First-principles data

The reaction C (second layer) + Si (top layer) → C (top layer) + Si (second layer) (direct exchange between the top two layers; the two bonded atoms swap places directly, with no adatom or vacancy to help) on bare Si(001)-2×1 surface (2.36 nm² supercell) was studied in transition-state theory on rev-vdW-DF2//r2SCAN+rVV10 (remark: not checked against measurements; a bare dimer is flat rather than buckled in some state; a structure isn't fully relaxed; its electronic state is in doubt; the reference surface relaxed to a lower form; this method's largest rise lies between other states), where its base-10 logarithm of the barrier-crossing rate constant in s⁻¹ at 400 °C equals 0.3, its base-10 logarithm of the barrier-crossing rate constant in s⁻¹ at 600 °C equals 3.3, its base-10 logarithm of the barrier-crossing rate constant in s⁻¹ at 800 °C equals 5.2 and its base-10 logarithm of the barrier-crossing rate constant in s⁻¹ at 1000 °C equals 6.5.